Computed values

Task: estimate the r²SCAN result for Ti3NbSe2 (space group P4mm, #99).
Answer: maximum local magnetic moment 0.77 μB, saturation magnetisation μ_0M_s 0.00 T, magnitude of the spin polarization at the Fermi level 0.00 % and FM stabilisation energy against the most favourable competing order -26 meV per magnetic atom

Q: What does r²SCAN+U give for Li2FeF4 (space group I4/mmm, #139)?
A: The E_form is -2.66 eV atom⁻¹.